crystal & symmetry & functional & static permittivity & experiment \\
\hline
K2MgBeF6 & Fm-3m & DFT (r2SCAN) & 12.2 & - \\
Rb2ZnTe3 & C2/m & r2SCAN+rVV10 & 8.6 & - \\
Li4Al3Ge3O12I & P-43n & DFT (r2SCAN) & 5.4 & - \\
orthorhombic Rb3AsO4 & Pnma & r2SCAN+rVV10 & 6.4 & - \\
CuScSeS & C2/m & DFT (r2SCAN) & 17.0 & - \\
rhombohedral ZrNF & R-3m & r2SCAN+D4 & 21.1 & - \\
monoclinic Ca2HfTiO6 & P21/c & DFT (r2SCAN) & 49.9 & - \\
β-GaO(OH) & - & DFT (r2SCAN) & 11.9 & - \\
monoclinic LiBeF3 & C2/c & r2SCAN+rVV10 & 5.8 & - \\
rhombohedral BaHf(BO3)2 & R-3c & DFT (r2SCAN) & 11.8 & - \\
BaSnP2Se6 & P21 & r2SCAN+rVV10 & 17.8 & - \\
alpha-BBO (BaB2O4) & - & DFT (r2SCAN) & 6.9 & BaB2O4 (β, R3c): static permittivity = 8.1 (single crystal, along c, unclamped) \\
monoclinic Ti3O4(OH)4 & C2 & DFT (r2SCAN) & 77.8 & - \\
PbHgSeCl2 & Cmcm & DFT (r2SCAN) & 29.7 & - \\
CaPO3 & C2/m & DFT (r2SCAN) & 7.4 & - \\
trigonal TeSe & P3221 & r2SCAN+D4 & 18.6 & - \\
LiCaAlN2 & P21/c & DFT (r2SCAN) & 13.2 & - \\
rhombohedral NaLi3Zn2Cl8 & R-3m & r2SCAN+rVV10 & 7.6 & - \\
CaGeF6 & R-3 & DFT (r2SCAN) & 4.9 & - \\
TlUVO6 & P21/c & DFT (r2SCAN) & 18.4 & - \\
TlPaO4 & R-3m & DFT (r2SCAN) & 29.7 & - \\
orthorhombic GaTeF & Pnnm & r2SCAN+rVV10 & 10.5 & - \\
monoclinic IrReAs2Te2 & P21 & r2SCAN+rVV10 & 31.5 & - \\
rhombohedral KAsF6 & - & DFT (r2SCAN) & 4.1 & - \\
monoclinic CaPO3F & P21/m & DFT (r2SCAN) & 6.5 & - \\
rhombohedral RbPb2IO6 & R3 & r2SCAN+rVV10 & 30.4 & - \\
rhombohedral NaGeP & R3m & DFT (r2SCAN) & 13.8 & - \\
orthorhombic SbF3 & Aea2 & DFT (r2SCAN) & 8.2 & - \\
CsKLa2O4 & Pm & DFT (r2SCAN) & 19.5 & - \\
La2WO6 & I-42m & DFT (r2SCAN) & 14.0 & - \\
monoclinic CaPbHgO4 & P2/m & DFT (r2SCAN) & 18.8 & - \\
cubic LiZnP & F-43m & hybrid DFT (HSE06) & 14.1 & static permittivity = 9.6 (zincblende) \\